Simulation summary

hydroxylated α-Al2O3(0001), with 15.3 bridging OH per nm² was studied in HSE06 ΔSCF on r2SCAN+rVV10 geometries (remark: its calibration, in a metal, may not carry over), where its Al 2p3/2 core-electron binding energy (CEBE) in the slab interior at ~4 Å depth, referred to vacuum and anchored to one measured line equals 77.42 eV.